| formula | space group | system | experimental value | functional | remark | electron effective mass [m₀] |
|---|---|---|---|---|---|---|
| tetragonal Ba₂GaTaO₆ | P4/mmm, no. 123 | - | - | PBE+rVV10L | doubtful | 0.43 |
| MgB2ZrO6 | R-3 | -0.75% biaxial strain in the (0001) plane | - | PBEsol | doubtful | 2.42 |
| triclinic Li₂H₆SeSO₁₀ | P1, no. 1 | under biaxial strain of +0.8% in the (010) plane | - | r2SCAN+D3(BJ)-ATM | doubtful: this method may have relaxed the cell to another structure than the given one | 0.83 |
| β-tridymite SiO₂ | P6₃/mmc, no. 194 | ε_[112̄0] = -2.4%, uniaxial | SiO2 (amorphous): electron mass 0.5 m_e (film, tunnelling effective mass, thermally grown thin oxide, Fowler-Nordheim tunnelling) | PBEsol | - | 0.59 |
| trigonal Se | P3₂21, no. 154 | - | - | PBE | - | 0.25 |
| MgZn2Se3 | Imm2 | - | - | PBE | - | 0.13 |
| Mg3CdN2I2 | Cmm2 | - | - | PBE+D3 | - | 0.24 |
| orthorhombic Li₅PS₄Cl₂ | Amm2, no. 38 | under biaxial strain of -0.5% in the (001) plane | - | PBEsol | - | 1.21 |
| orthorhombic GeSi₂O₆ | C222, no. 21 | - | - | PBE | - | 0.54 |
| trigonal WMoS₂Se₂ | P3m1, no. 156 | P = 0.5 GPa | - | PBE+D3(BJ) | - | 0.54 |
| monoclinic K₂WO₄ | C2/m, no. 12 | - | - | PBEsol | - | 0.58 |
| cubic Tl₂MgZnH₆ | Fm3̄m, no. 225 | under biaxial strain of +1.6% in the (110) plane | - | LDA | - | 0.25 |